Calculated properties

Q: What does rSCAN give for Zn$_4$Sr$_2$GeSi$_3$ in P$\bar{4}$m2 (+1% (001) biaxial strain)?
A: The computed band gap is 0.00 eV.